r²SCAN+rVV10 gives bare Ir(100) following sulfur adsorption, 13.6 × 10¹⁴ cm⁻² S added (1.18 nm^2 surface supercell) (remark: a rebuilt layer, which a real surface needn't reach) a number of broken back bonds in the cell of 30.
r²SCAN+rVV10 predicts that bare Mo(100) following hydrogen adsorption, 20.2 × 10¹⁴ cm⁻² H added (0.79 nm^2 surface supercell) (remark: r2SCAN+rVV10's magnetism here may be an artefact) has a number of broken back bonds in the cell of 0.
r²SCAN+rVV10 predicts that Ge(111):H with one H on every top-layer Ge atom, plus 4.8 adsorbed H per nm² (1.25 nm^2 surface supercell) (remark: a rebuilt layer, which a real surface needn't reach) has a number of broken back bonds in the cell of 3.
r²SCAN+rVV10 gives bare Au(100) following sulfur adsorption, 3.0 × 10¹⁴ cm⁻² S added (1.34 nm^2 surface supercell) a number of broken back bonds in the cell of 0.
r²SCAN+rVV10 gives bare Pd(100) following chlorine adsorption, 19.8 × 10¹⁴ cm⁻² Cl added (1.21 nm^2 surface supercell) (remark: a rebuilt layer, which a real surface needn't reach; its electronic state is in doubt; r2SCAN+rVV10's magnetism here may be an artefact) a number of broken back bonds in the cell of 55.
r²SCAN+rVV10 gives initially clean m-ZrO2(001) with 8.4 HF/nm² adsorbed (rearranged structure) (1.07 nm^2 surface supercell) (remark: a rebuilt layer, which a real surface needn't reach) a number of broken back bonds in the cell of 2.
r²SCAN+rVV10 gives initially bare tetragonal SrTiO3(001), SrO-ended, after replacing 7.4 O per nm² by 2 F each (1.21 nm² cell) (remark: a rebuilt layer, which a real surface needn't reach) a number of broken back bonds in the cell of 17.
r²SCAN+rVV10 gives 4H-SiC(000-1), with one H on each top C atom, after replacing 3.1 H per nm² by I (0.98 nm² cell) (remark: on the hexagonally stacked one of this polytype's two terraces) a number of broken back bonds in the cell of 0.
r²SCAN+rVV10 predicts that the originally adsorbate-free (001) facet of anatase TiO2 after an uptake of 1.6 HF per nm² (1.28 nm^2 surface supercell) (remark: a rebuilt layer, which a real surface needn't reach; the starting surface has a lower form) has a number of broken back bonds in the cell of 2.
r²SCAN+rVV10 predicts that initially bare β-Si3N4(10-10), after adsorbing 9.1 H per nm² (1.32 nm² cell) (remark: a rebuilt layer, which a real surface needn't reach) has a number of broken back bonds in the cell of 3.
r²SCAN+rVV10 gives Si–Co–Si-terminated CoSi2(111) dosed from the pristine state to 3.6 adsorbed N per nm² (1.10 nm^2 surface supercell) (remark: a rebuilt layer, which a real surface needn't reach; this coverage is unstable against its neighbours, or a lower structure was missed) a number of broken back bonds in the cell of 30.
r²SCAN+rVV10 predicts that initially bare Cu(100), after adsorbing 3.9 S per nm² (1.01 nm² cell) has a number of broken back bonds in the cell of 0.
r²SCAN+rVV10 gives InP (110) surface, bare before adsorption, with 1.4 × 10¹⁴ Cl atoms/cm² adsorbed (1.47 nm^2 surface supercell) (remark: a rebuilt layer, which a real surface needn't reach) a number of broken back bonds in the cell of 4.
r²SCAN+rVV10 predicts that partially Br-exchanged GaN(10-10) (6.1 OH per nm² replaced by Br), originally with one OH on each top Ga and one H on each top N (0.99 nm^2 surface supercell) has a number of broken back bonds in the cell of 0.
r²SCAN+rVV10 gives bare Co(0001) following chlorine adsorption, 1.6 × 10¹⁴ cm⁻² Cl added (0.63 nm^2 surface supercell) a number of broken back bonds in the cell of 0.
r²SCAN+rVV10 gives AlN(0001), with three F for every four top Al atoms, after replacing 2.0 N per nm² by 3 F each (1.00 nm² cell) (remark: a rebuilt layer, which a real surface needn't reach; the polar slab has an unscreened field) a number of broken back bonds in the cell of 3.